PET-OMat-S (machine-learned potential) gives Cd3HgZn2Te6 (P3m1) a formation enthalpy of -0.40 eV per atom.

TASK predicts that TiNbMoCo (Imm2) has a DOS near E_F (about ±0.2 eV) of 1.004 states/eV per atom and a Fermi velocity averaged over the Fermi surface of 3.170 10⁵ m/s.